Computed values

compound, system, theory, remark, mean nearest-neighbor distance of Sn [Å], displacement of Sn from the lattice site [Å], mean nearest-neighbor distance of the replaced atom in the undoped host [Å]
Fd-3m diamond containing 2.8×10²¹ cm⁻³ of substitutional Sn (1.56% of all C sites), "neutral dopants in a periodic supercell, lattice constants fixed at the undoped r2SCAN values, -43m site symmetry", r²SCAN, not checked against measurements, 1.871, 0.00, 1.541